Simulation summary

* interstitial C at the asymmetric 52.2° grain boundary (3 -4 0)/(2 -11 10) (Σ75) in CsCl-type RuAl, site ranked 65 of 125 from the most stable by a learned potential, 0.75 solute atoms per nm²: r2SCAN (remark: not checked against measurements) segregation energy relative to the most stable site in bulk RuAl (negative if bound) 0.23 eV